Q: What does r²SCAN give for osmium digermanide (space group No. 12)?
A: The abs. cross section per particle volume (small sphere in water, 400–700 nm) is 4.4 μm²/μm³ and the abs. cross section per particle volume (small sphere in water, 700–1350 nm) is 1.4 μm²/μm³.